DFT results

Cu₆PS₅Br [No. 161] | r2SCAN | K_0 75 GPa
C8H15NO6 [P1] | HSE06 | computed minimum direct band gap 5.35 eV | computed band-gap energy (incl. SOC) 5.18 eV
Ba4N2IBr [R-3m] | r2SCAN+rVV10 | magnitude of C_Q(I) 237 MHz | highest zero-field quadrupole resonance frequency of the I nuclei 71.2 MHz | V_zz at the Br nucleus 4.39 ×10²¹ V/m² | (V_xx − V_yy)/V_zz at the Br site 0.00 | magnitude of C_Q(Br) 32.7 MHz | highest zero-field quadrupole resonance frequency of the Br nuclei 16.4 MHz
Nb₆TaTi₈ [No. 148] | r2SCAN | elastic shear modulus 19.6 GPa | modulus of elasticity 55.9 GPa | transverse contraction ratio 0.43 | calculated density 6.96 g/cm3 | bulk modulus −V(∂P/∂V) 127 GPa | A^U 0.36
Rh₇Ca₄Sb₆ [No. 229] | r2SCAN | reflectance (λ = 450 nm) 52 % | reflectance (λ = 550 nm) 55 % | reflectance (λ = 633 nm) 54 % | reflectance (λ = 650 nm) 55 %
TlKCsSb [No. 38] | r2SCAN+rVV10 | mean Bader effective charge Q_B of Cs 0.67 e | mean Bader effective charge Q_B of K 0.76 e | mean Bader effective charge Q_B of Tl -0.31 e | mean Bader effective charge Q_B of Sb -1.13 e
Fe₁₂LaB₆ [No. 166] | r2SCAN | density of states at the Fermi level 0.61 per eV per atom
ordered Mg₀.₅Zn₀.₅Hf₂ [No. 123] | r2SCAN | stiffness coefficient c11 174 GPa | stiffness coefficient c12 23.4 GPa | stiffness coefficient c13 82.3 GPa | stiffness coefficient c33 89.9 GPa | stiffness coefficient c44 90.4 GPa | stiffness coefficient c66 45.1 GPa
In₄Ag₃Cu₂ [No. 12] | r2SCAN | real part of the dielectric constant at a wavelength of 633 nm -18 | imaginary part of the relative permittivity at 633 nm 18
MnCs₂H₆ [No. 186] | HSE06 | computed electronic band gap 4.37 eV
Ga₄Pt₇La₃ [No. 12] | r2SCAN | La 5d projected DOS at the Fermi level (states/eV per La atom) 0.42 | La 4f projected DOS at the Fermi level (states/eV per La atom) 0.072 | Pt 5d projected DOS at the Fermi level (states/eV per Pt atom) 0.20 | Ga 4s projected DOS at the Fermi level (states/eV per Ga atom) 0.045 | Ga 4p projected DOS at the Fermi level (states/eV per Ga atom) 0.37
NbYSrBaO₆ [No. 2] | r2SCAN | mean Bader effective charge Q_B of Ba 1.57 e | mean Bader effective charge Q_B of Sr 1.64 e | mean Bader effective charge Q_B of Y 2.21 e | mean Bader effective charge Q_B of Nb 2.87 e | mean Bader effective charge Q_B of O -1.38 e